Computed values

According to DFT-HSE06, a sheet of SnSb2S2Te2 (under -0.5% of biaxial strain in its plane) (remark: doubtful) has an electron affinity of 4.00 eV.
According to DFT-PBE, the (11-20) surface of Al2PSb (R3m) (18.5 Å film) has an electron affinity of 4.18 eV.
According to DFT-HSE06, the (001) orthorhombic calcium dibromide surface (thickness t = 4.3 Å) has an electron affinity of 2.25 eV.
According to DFT-r2SCAN, the (11-20) ordered AlP0.5As0.5 surface (R3m) (thickness t = 7.9 Å) has an electron affinity of 4.29 eV.
At the HSE06@PBE level, a sheet of BiSbSeTe2 (R3m) (2 layers) (remark: doubtful) shows an electron affinity of 4.40 eV.
According to HSE06@PBE, a two-dimensional crystal of ordered In0.5Ga0.5Se (Cm) (thickness of 2 layers) (remark: doubtful) has an electron affinity of 4.15 eV.
According to DFT-HSE06, the (100) γ-phosphorus(V) nitride surface (Imm2) (thickness t = 5.2 Å) has an electron affinity of 6.36 eV.
At the MS2 level, the (100) BaCuTeF surface (P4/nmm) (thickness t = 8.6 Å) shows an electron affinity of 1.81 eV.